MgGeZn4O6 in P3 / r2SCAN (remark: doubtful: it includes the strain energy of another functional's geometry) / ΔEf -1.73 eV/atom